Calculated properties

According to RPA@PBEsol//r²SCAN+rVV10, acetylacetone (enol) adsorbed on Mo(110), with half a layer of O in threefold hollows (2×1) (coverage 0.89 per nm², intact) (remark: not checked against measurements; at best metastable, as a reacted form is lower in r2SCAN+rVV10) has an adsorption energy, negative when adsorption is favourable of -1.01 eV. At the rev-vdW-DF2//r²SCAN+rVV10 level, AlCl3 adsorbed on bare InAs(110) (coverage 0.64 per nm², intact) (remark: the same calculation in r2SCAN+rVV10 missed its lab check; counts from the monomer, though the vapour can be largely dimers) shows an adsorption energy, negative when adsorption is favourable of -1.86 eV. According to vdW-DF2, SiMe2Cl2 adsorbed on bare RuAl(110) (associative (non-dissociative) adsorption at 1.00 nm⁻²) (remark: the same calculation in r2SCAN+rVV10 missed its lab check; at best metastable, as a reacted form is lower in r2SCAN+rVV10) has an adsorption energy, negative when adsorption is favourable of -0.51 eV. At the r²SCAN+rVV10//rev-vdW-DF2 level, SiF2I2/PtSi(011), Si-terminated, axes b < a < c (remark: the same calculation in rev-vdW-DF2 missed its lab check) shows a surface binding energy of the adsorbate, Eb (negative if bound) of -0.55 eV and a formation energy relative to HF(g), SiH4(g), HI(g) and H2(g) of -4.54 eV. According to r²SCAN+rVV10, ZrCp(NMe2)3 adsorbed on α-cristobalite SiO2(101) with 2.4 OSiMe3 and 2.4 OH per nm² (associative (non-dissociative) adsorption at 0.61 nm⁻²) (remark: not checked against measurements; distant slab atoms move, so it may depend on the cell's size; one of several forms of this termination) has an adsorption energy, negative when adsorption is favourable of -0.77 eV. According to r²SCAN+rVV10, BuSH adsorbed on Si(100)-(2×1), with one OH and one H on each dimer, and every OH on the same side of the row (coverage 0.85 per nm², intact) (remark: not checked against measurements) has an adsorption energy, negative when adsorption is favourable of -0.66 eV. At the ωB97M-V//r²SCAN+rVV10 level, O adsorbed on the clean m-ZrO2(-111) surface (0.75 adsorbates per nm²) (remark: not checked against measurements) shows an adsorption energy, negative when adsorption is favourable of -2.64 eV and an adsorption energy referenced to half a gas-phase O2 molecule of 0.03 eV. According to r²SCAN+rVV10, WF6 adsorbed on θ-TaN(0001), with a full layer of NH in the places of the next N (coverage 1.12 per nm², intact) (remark: not checked against measurements; the program warned about an electronic state; an idealized termination) has an adsorption energy, negative when adsorption is favourable of -1.00 eV. According to rev-vdW-DF2//r²SCAN+rVV10, a trimethylgallium molecule adsorbed on the bare (110) surface of InP (associative (non-dissociative) adsorption at 0.68 nm⁻²) (remark: the same calculation in r2SCAN+rVV10 missed its lab check; at best metastable, as a reacted form is lower in r2SCAN+rVV10) has an adsorption energy, negative when adsorption is favourable of -0.99 eV. According to vdW-DF2, TiCl4 adsorbed on Ir(111), with a quarter layer of O in fcc hollows (2×2) (coverage 0.98 per nm², intact) (remark: not checked against measurements) has an adsorption energy, negative when adsorption is favourable of -1.01 eV. At the r²SCAN+rVV10 level, AlEt3 adsorbed on Ge(100)-(2×1), with one Cl on each dimer atom (associative (non-dissociative) adsorption at 0.78 nm⁻²) (remark: not checked against measurements; counts from the monomer, though the vapour can be largely dimers; at best metastable, as a reacted form is lower in r2SCAN+rVV10) shows an adsorption energy, negative when adsorption is favourable of -0.57 eV. According to ωB97M-V//r²SCAN+rVV10, AlMeCl2 adsorbed on amorphous HfO2 with 6.7 OH per nm² (associative (non-dissociative) adsorption at 0.84 nm⁻²) (remark: not checked against measurements; partly dissociated, with a bond stretched by over 18%; one small patch, and a learned potential made the glass; counts from the monomer, though the vapour can be largely dimers) has an adsorption energy, negative when adsorption is favourable of -2.77 eV. At the r²SCAN+rVV10 level, H2 adsorbed on bare NiAl(110) (coverage 1.08 per nm², intact) (remark: this method missed its lab check) shows an adsorption energy, negative when adsorption is favourable of -0.08 eV. At the r²SCAN+rVV10 level, Ta(NtBu)(NEt2)3 adsorbed on β-Si3N4(0001) with 6.0 OH and 6.0 NH per nm² (coverage 0.67 per nm², intact) (remark: not checked against measurements; the surface is metastable, as it has a lower form; at best metastable, as a reacted form is lower in r2SCAN+rVV10) shows an adsorption energy, negative when adsorption is favourable of -1.22 eV. According to RPBE//rev-vdW-DF2, N2/IrSi(011), Si-terminated, axes b < a < c (remark: the same calculation in rev-vdW-DF2 missed its lab check) has a surface binding energy of the adsorbate, Eb (negative if bound) of 0.05 eV and a reaction energy of formation from gaseous NH3 and gaseous H2 of 1.66 eV. According to HSE06-D3//r²SCAN+rVV10, SiH2(NMe2)2 adsorbed on bare α-Al2O3(0001) (associative (non-dissociative) adsorption at 0.73 nm⁻²) (remark: not checked against measurements; partly dissociated, with a bond stretched by over 18%; a bond of the surface opens) has an adsorption energy, negative when adsorption is favourable of -3.40 eV.